Formula & Symmetry & Functional & Mean distance from Ta to its 4 nearest neighbours [Å] \\
\hline
M'-YTaO4 & P2/c & DFT (PBEsol) & 1.930 \\